Q: What does scalar-relativistic r2SCAN give for an isolated system of one neutral cadmium atom and one neutral osmium atom (lowest state identified, atoms colliding head-on, vs. initial relative kinetic energy) (remark: not checked against measurements)?
A: The turning-point distance for a collision energy of 300 eV is 0.980 Å, the turning-point distance for a collision energy of 1000 eV is 0.741 Å and the turning-point distance for a collision energy of 3000 eV is 0.545 Å.

Task: estimate the scalar-relativistic r2SCAN result for an isolated pair of neutral As and Se atoms (lowest electronic state found, head-on collision, by centre-of-mass energy) (remark: not checked against measurements).
Answer: turning-point distance for a collision energy of 1000 eV 0.602 Å and turning-point distance for a collision energy of 3000 eV 0.4189 Å

Q: What does scalar-relativistic r2SCAN give for an isolated pair of neutral Cu and In atoms (lowest electronic state found, head-on collision, by centre-of-mass energy) (remark: not checked against measurements)?
A: The turning-point distance for a collision energy of 1000 eV is 0.621 Å and the turning-point distance for a collision energy of 3000 eV is 0.4494 Å.

Q: What does scalar-relativistic ωB97M-V give for an isolated system of one neutral silicon atom and one neutral titanium atom (lowest state identified, atoms colliding head-on, vs. initial relative kinetic energy) (remark: not checked against measurements)?
A: The turning-point distance for a collision energy of 1 eV is 1.743 Å, the turning-point distance for a collision energy of 3 eV is 1.625 Å, the turning-point distance for a collision energy of 10 eV is 1.419 Å, the turning-point distance for a collision energy of 30 eV is 1.181 Å, the turning-point distance for a collision energy of 100 eV is 0.927 Å and the turning-point distance for a collision energy of 300 eV is 0.671 Å.

Q: What does scalar-relativistic Hartree-Fock give for an isolated system of one neutral carbon atom and one neutral ruthenium atom (lowest state identified, atoms colliding head-on, vs. initial relative kinetic energy) (remark: not checked against measurements)?
A: The turning-point distance for a collision energy of 1 eV is 1.331 Å, the turning-point distance for a collision energy of 3 eV is 1.281 Å, the turning-point distance for a collision energy of 10 eV is 1.153 Å, the turning-point distance for a collision energy of 30 eV is 0.996 Å, the turning-point distance for a collision energy of 100 eV is 0.801 Å and the turning-point distance for a collision energy of 300 eV is 0.609 Å.

Q: What does scalar-relativistic Hartree-Fock give for an isolated pair of neutral As and Tl atoms (lowest electronic state found, head-on collision, by centre-of-mass energy) (remark: not checked against measurements)?
A: The turning-point distance for a collision energy of 300 eV is 0.942 Å, the turning-point distance for a collision energy of 1000 eV is 0.696 Å and the turning-point distance for a collision energy of 3000 eV is 0.510 Å.

Task: estimate the scalar-relativistic LDA result for an isolated system of one neutral argon atom and one neutral potassium atom (lowest state identified, atoms colliding head-on, vs. initial relative kinetic energy) (remark: not checked against measurements).
Answer: turning-point distance for a collision energy of 1 eV 2.297 Å, turning-point distance for a collision energy of 3 eV 2.019 Å, turning-point distance for a collision energy of 10 eV 1.685 Å, turning-point distance for a collision energy of 30 eV 1.348 Å, turning-point distance for a collision energy of 100 eV 0.979 Å and turning-point distance for a collision energy of 300 eV 0.720 Å

Task: estimate the scalar-relativistic MP2 result for an isolated system of one neutral carbon atom and one neutral silver atom (lowest state identified, atoms colliding head-on, vs. initial relative kinetic energy) (remark: not checked against measurements).
Answer: turning-point distance for a collision energy of 1 eV 1.499 Å, turning-point distance for a collision energy of 3 eV 1.407 Å, turning-point distance for a collision energy of 10 eV 1.240 Å, turning-point distance for a collision energy of 30 eV 1.041 Å, turning-point distance for a collision energy of 100 eV 0.812 Å and turning-point distance for a collision energy of 300 eV 0.619 Å

Task: estimate the scalar-relativistic Hartree-Fock result for an isolated system of one neutral potassium atom and one neutral molybdenum atom (lowest state identified, atoms colliding head-on, vs. initial relative kinetic energy) (remark: not checked against measurements).
Answer: turning-point distance for a collision energy of 1 eV 2.653 Å, turning-point distance for a collision energy of 3 eV 2.206 Å, turning-point distance for a collision energy of 10 eV 1.752 Å, turning-point distance for a collision energy of 30 eV 1.408 Å, turning-point distance for a collision energy of 100 eV 1.070 Å and turning-point distance for a collision energy of 300 eV 0.815 Å

Q: What does scalar-relativistic LDA give for an isolated pair of neutral Br and Cd atoms (lowest electronic state found, head-on collision, by centre-of-mass energy) (remark: not checked against measurements)?
A: The turning-point distance for a collision energy of 1000 eV is 0.660 Å and the turning-point distance for a collision energy of 3000 eV is 0.4689 Å.

Task: estimate the scalar-relativistic LDA result for an isolated pair of neutral V and Nb atoms (lowest electronic state found, head-on collision, by centre-of-mass energy) (remark: not checked against measurements).
Answer: turning-point distance for a collision energy of 1 eV 1.460 Å, turning-point distance for a collision energy of 3 eV 1.423 Å, turning-point distance for a collision energy of 10 eV 1.333 Å, turning-point distance for a collision energy of 30 eV 1.194 Å, turning-point distance for a collision energy of 100 eV 0.991 Å and turning-point distance for a collision energy of 300 eV 0.795 Å

Task: estimate the scalar-relativistic PBE0 result for an isolated system of one neutral argon atom and one neutral germanium atom (lowest state identified, atoms colliding head-on, vs. initial relative kinetic energy) (remark: not checked against measurements).
Answer: turning-point distance for a collision energy of 1 eV 2.153 Å, turning-point distance for a collision energy of 3 eV 1.884 Å, turning-point distance for a collision energy of 10 eV 1.577 Å, turning-point distance for a collision energy of 30 eV 1.302 Å, turning-point distance for a collision energy of 100 eV 1.000 Å and turning-point distance for a collision energy of 300 eV 0.736 Å